{"formula": "AgLa2Y", "sg": "I-4m2, tetragonal", "case": "same cell size and shape as MgLa2Y", "xc": "HISS", "mean Fermi velocity [10⁵ m/s]": 2.367}
{"formula": "ScRhAu2", "sg": "P4/mmm, tetragonal", "xc": "TPSS", "remark": "doubtful", "mean Fermi velocity [10⁵ m/s]": 4.339}
{"formula": "BaPtCuZn", "sg": "R3m", "xc": "AM05", "remark": "doubtful", "mean Fermi velocity [10⁵ m/s]": 4.769}
{"formula": "ZrPd", "sg": "P4/nmm, tetragonal", "xc": "r2SCAN", "remark": "doubtful", "mean Fermi velocity [10⁵ m/s]": 2.952}
{"formula": "ordered ScGa0.5Al0.5", "sg": "Fm-3m, cubic", "xc": "HSE06", "remark": "doubtful", "mean Fermi velocity [10⁵ m/s]": 3.868}
{"formula": "B19 VPt", "sg": "Pmma", "xc": "TM", "mean Fermi velocity [10⁵ m/s]": 3.255}
{"formula": "PdCuSi2", "sg": "P4/mmm, tetragonal", "xc": "optB88-vdW", "remark": "doubtful", "mean Fermi velocity [10⁵ m/s]": 7.957}
{"formula": "gallium arsenide", "sg": "P63/mmc, hexagonal", "xc": "PBEsol", "remark": "doubtful", "mean Fermi velocity [10⁵ m/s]": 8.553}
{"formula": "TiIn", "sg": "Pmma, orthorhombic", "xc": "MN15-L", "mean Fermi velocity [10⁵ m/s]": 2.516}
{"formula": "La2NiPd", "sg": "P4/mmm, tetragonal", "xc": "LDA", "remark": "doubtful", "mean Fermi velocity [10⁵ m/s]": 3.913}
{"formula": "AgIn3", "sg": "P4/mmm, tetragonal", "xc": "SG4", "mean Fermi velocity [10⁵ m/s]": 10.35}
{"formula": "NbRuMo2", "sg": "F-43m", "xc": "LDA", "remark": "doubtful", "mean Fermi velocity [10⁵ m/s]": 3.352}
{"formula": "VRh", "sg": "Pm-3m, cubic", "case": "same cell size and shape as VCo", "xc": "PBEsol", "mean Fermi velocity [10⁵ m/s]": 3.412, "spin polarisation near the Fermi level [%]": 22.20, "largest spin moment on one atom [μB]": 0.958}
{"formula": "AuInGa2", "sg": "P4/mmm, tetragonal", "xc": "WC", "remark": "doubtful", "mean Fermi velocity [10⁵ m/s]": 9.374}
{"formula": "CuAg3", "sg": "Pm-3m, cubic", "case": "same cell size and shape as PdAg3", "xc": "HSE06", "remark": "doubtful", "mean Fermi velocity [10⁵ m/s]": 10.60}
{"formula": "PtZnAg2", "sg": "P-6m2, hexagonal", "case": "same cell size and shape as PtAuAg2", "xc": "PBEsol", "remark": "doubtful", "mean Fermi velocity [10⁵ m/s]": 8.435}
{"formula": "Sc2RhZn", "sg": "P4/mmm, tetragonal", "xc": "HSEsol", "remark": "doubtful", "mean Fermi velocity [10⁵ m/s]": 5.874}
{"formula": "Cu2NiPt", "sg": "P4/mmm", "xc": "PBEsol", "mean Fermi velocity [10⁵ m/s]": 2.394, "shear modulus (Hill average) [GPa]": 69.71, "Young's modulus (Hill average) [GPa]": 188.6, "elastic constant C11 [GPa]": 268.7, "elastic constant C12 [GPa]": 189.6, "elastic constant C13 [GPa]": 184.7}
{"formula": "MgPt2Al", "sg": "P4/mmm, tetragonal", "xc": "LAK", "remark": "doubtful", "mean Fermi velocity [10⁵ m/s]": 10.44}
{"formula": "ScMgAu2", "sg": "P4/mmm, tetragonal", "xc": "r2SCAN+SOC", "remark": "doubtful", "mean Fermi velocity [10⁵ m/s]": 6.558}
{"formula": "PtCd", "sg": "P4/nmm, tetragonal", "xc": "PBEsol", "remark": "doubtful", "mean Fermi velocity [10⁵ m/s]": 6.910}
{"formula": "PbP", "sg": "P-3m1, trigonal", "xc": "rVV10", "mean Fermi velocity [10⁵ m/s]": 6.818}
{"formula": "IrC", "sg": "P63/mmc, hexagonal", "case": "same cell size and shape as IrB", "xc": "rMS-RPBEl", "remark": "doubtful", "mean Fermi velocity [10⁵ m/s]": 3.371}
{"formula": "Ta2AgAl", "sg": "I4/mmm, tetragonal", "xc": "PBEsol", "remark": "doubtful", "mean Fermi velocity [10⁵ m/s]": 4.341, "Drude plasma energy (along c) [eV]": 3.483}
{"formula": "AgGa2Ge", "sg": "P4/mmm", "xc": "PBEsol", "remark": "doubtful", "mean Fermi velocity [10⁵ m/s]": 11.33}
{"formula": "BiSbAs2", "sg": "R3m, rhombohedral", "case": "uniaxially strained by -0.5% along [1-100]", "xc": "optPBE-vdW", "remark": "doubtful", "mean Fermi velocity [10⁵ m/s]": 4.824}
{"formula": "AgSc2In", "sg": "P4/mmm, tetragonal", "xc": "BEEF-vdW", "remark": "doubtful", "mean Fermi velocity [10⁵ m/s]": 2.250}
{"formula": "L12 CrPt3", "sg": "Pm-3m", "case": "-1.5% biaxial strain in the (001) plane", "xc": "r2SCAN", "remark": "doubtful", "mean Fermi velocity [10⁵ m/s]": 3.130}
{"formula": "LaY2Cu", "sg": "P4mm, tetragonal", "xc": "r2SCAN", "remark": "doubtful", "mean Fermi velocity [10⁵ m/s]": 2.407}
{"formula": "MoAu", "sg": "P21/m, monoclinic", "xc": "BEEF-vdW", "mean Fermi velocity [10⁵ m/s]": 5.713}
{"formula": "RuIrGa2", "sg": "Fm-3m, cubic", "xc": "HSE06", "remark": "doubtful", "mean Fermi velocity [10⁵ m/s]": 11.85}
{"formula": "MoGeO2", "sg": "R-3m", "xc": "HSE12s", "mean Fermi velocity [10⁵ m/s]": 7.298}